DFT results

Crystal & System & Functional & Remark & Infrared intensity (per cell, field normal to the surface) [km/mol] \\
\hline
H/Si(100)-(2×1) at 1 ML coverage (one H on each dimerized Si) & band of the Si-Cl stretch of Cl bonded to Si (mixed with the Si-Si stretch of Si bonded to three Cl and Si; one mode per cell) at the reacting site after the step Si-H* + SiCl4 → Si-SiCl3* + HCl, 1.2 nm² cell & rev-vdW-DF2 & not checked against measurements; the product may have lower forms & 15 \\
α-cristobalite SiO2(101) with 4.9 single silanols per nm² & band of the wag of SiH2 bonded to two O (mixed with the Si-O stretch of OH bonded to Si; one mode per cell) at the reacting site after the step O-SiH3* + H2O → O-SiH2(OH)* + H2 (earlier: SiH3(NiPr2) binds at O-H and loses NiPr2 as HNiPr2), 1.6 nm² cell & GGA-PBEsol & not checked against measurements; the product may have lower forms & 15 \\